compound	case	theory	remark	Cu-O distance in the transition state (breaking bond) [Å]	net Bader charge on the adsorbate in the transition state [e]	zero-point correction to the forward barrier [eV]
reaction Cu(acac)2* → Cu(acac)* + acac* on Al-terminated θ-CuAl2(001) precovered with 1.6 acac per nm²	1.83 nm² cell, acac: acetylacetonate	rev-vdW-DF2	the saddle has no imaginary mode on a rigid slab; the surface itself rearranges; the layer rearranges into a higher form than its reference, and a lower one may exist; the saddle is mainly another motion than the bond's breaking	2.96	-3.84	-0.01